## amorphous indium gallium zinc oxide with an atomic ratio of In:Ga:Zn = 3:1:1, In atom (bonded to 6 O; 3.97 Å from the defect) at interstitial H (charge +1; as a hydroxyl; nearest metals In at 2.5 Å, Zn at 2.6 Å, In at 2.8 Å, In at 2.8 Å and Zn at 2.8 Å)
DFT (r2SCAN) results
remark: not checked against measurements; a learned potential made the glass; includes a lasting rearrangement of the glass; without the cell's charged background, about 0.2 eV higher per unit of positive charge; with the core hole its sign may differ
initial-state In 1s binding energy relative to the average for indium in the defect-free film: -0.04 eV
In 1s binding energy shift in the initial-state approximation, relative to the same atom without the defect: -0.13 eV

## A-type La2O3, Ge substituting for La, in its lowest form at each charge
DFT (r2SCAN) results
remark: not checked against measurements
(−/3−) transition level above the valence band: 3.77 eV
pressure coefficient of the (-1/-3) transition level relative to the valence band maximum: 31 meV/GPa
∂(E_CBM − ε(-1/-3))/∂P: -29 meV/GPa

## quartz (SiO2) (space group P3221), missing O atom complexed with Ge substituting for Si, charge -1, spin 1/2, about C1 symmetry, nucleus: O with 1 Si at 1.58 Å and 1 Ge at 1.84 Å, 1.84 Å from the atom with the most spin
PBEsol on HSE06 geometries results
remark: a lower, rearranged state exists
a_iso(¹⁷O): -28.6 MHz
¹⁷O dipolar hyperfine coupling T (A∥ = a_iso + 2T): -3.88 MHz
¹⁷O CQ: -5.23 MHz
spin-up minus spin-down electron count in the atom's Voronoi cell: 0.026 electrons

## an extra La atom in amorphous sp²-bonded BN, mean over cells' lowest sites
DD-PBE0 on r²SCAN geometries results
remark: not checked against measurements; the glass is a bond-switching model; a charge between them is left out, as it didn't stay on the guest
(3+/+) transition level above the valence band: 1.30 eV

## gaseous Co(MeCp)(CO)⁺, quartet, cation of: carbonyl(methylcyclopentadienyl)cobalt
PBE0-D3(BJ)//ωB97X-D3(BJ) results
remark: the doublet is spin-contaminated, so the true gap may differ much; a ground state's spin is unsure
electronic energy of the doublet relative to the quartet: 0.13 eV

## Ge on In's site with added H near the interface of amorphous HfO2 on amorphous In2O3, 3.1 Å into the amorphous In2O3 from interface 1
HISS results
remark: one site in one model; includes a wider rearrangement of the stack; not checked against measurements
E_bind of H (isolated-atom reference, positive = stable against loss of the atom), EF at the amorphous In2O3 VBM: 6.05 eV
Eb(H) at EF = midgap of a-In2O3 (vs. free H atom, Eb > 0 means bound): 4.57 eV
binding energy Eb referenced to an isolated H atom, positive for a bound state, for the Fermi level at the conduction band minimum of amorphous In2O3: 3.01 eV

## MgAl2O4 spinel (space group Fd-3m), Cu substituting for Mg
DD-RSH-CAM results
remark: a further charge may be stable; this method missed its lab check
minimum stable charge state: -1 e

## gaseous BCl2(StBu)
PBE0-D3(BJ) results
electric dipole moment: 2.88 D
energy of the highest occupied molecular orbital: -7.66 eV
theoretical HOMO-LUMO separation: 6.52 eV
ZPE: 342.8 kJ/mol
standard molar entropy S°_m(298 K): 415 J/(mol K)
harmonic frequency of the mode with the highest IR intensity: 917 1/cm

## shorted MIM structure with rhodium-terminated RhAl(001) plates and a (001)-oriented P4mm BaTiO3 insulator, 16 cation planes thick, ending in TiO2 below and BaO above, CsCl-type RhAl strained to fit the film, abrupt single-domain model, polarized toward the top interface
LDA on r²SCAN+rVV10 geometries results
remark: the same calculation in HSE06 missed its lab check; the electrode is strained by up to 5.7%; a band edge may be pinned at the Fermi level
φBn at the interface where P points from the electrode into the film: 0.20 eV
electron Schottky barrier height with polarization pointing toward the interface: 0.32 eV
Schottky barrier for holes ΦBp (P away from the contact): 1.58 eV
φBp at the interface where P points from the film into the electrode: 1.46 eV

## polar orthorhombic (Pca21) ZrO2 with La on 6.25% of the cation sites and compensating vacancies on 1.56% of the O sites, with the dopants filling adjacent cation planes in turn, normal to the polar phase's c axis, stress-free, Zr30La2O63 cell, single domain, axis 1 the long one and 3 along the polarization as counted from fluorite
r²SCAN+rVV10 results
remark: not checked against measurements
stress-form piezoelectric constant (e33): -1.80 C/m2
stress-form piezoelectric constant (e31): -1.54 C/m2
stress-form piezoelectric constant (e32): -2.28 C/m2
stress-form piezoelectric constant (e15): -0.26 C/m2
stress-form piezoelectric constant (e24): 0.68 C/m2

## an O vacancy near the interface of amorphous ZrO2 on amorphous Al2O3, 1.8 Å into the amorphous ZrO2 from interface 1, at a site bonded to 4 Zr
hybrid DFT (HSE06) results
remark: one site in one model
net spin moment of the cell at charge 0: 0.00 Bohr magnetons
closest Zr–Zr distance across the vacancy at charge 0: 3.15 Å

## InGaZnO4 (amorphous, quench rate = 270 K/ps), In atom (bonded to 6 O; 2.69 Å from the defect) at interstitial H (charge -1; as a hydroxyl; nearest metals Zn at 2.5 Å, In at 2.7 Å, Ga at 2.9 Å, In at 3.0 Å and In at 3.0 Å)
DFT (r2SCAN) results
remark: not checked against measurements; a learned potential made the glass; it may ionize in a larger cell; metals trap two of the electrons, and in HSE06 such forms are almost never as stable as charge +1; without the cell's charged background, about 0.2 eV higher per unit of positive charge; with the core hole its sign may differ
initial-state In 1s binding energy relative to the average for indium in the defect-free film: -0.14 eV
In 1s binding energy shift in the initial-state approximation, relative to the same atom without the defect: -0.35 eV